DFT results

the Σ27 (115)[11̄0] symmetric tilt GB in fcc Cu containing Zn (substituting for Cu, 1.0 solute atoms per nm²) was studied in r2SCAN (remark: may depend on the cell's size), where its shortest Zn-Cu distance equals 2.54 Å, its Bader charge of the Zn solute equals 0.27 e and its expansion normal to the boundary, relative to the clean one equals 0.02 Å.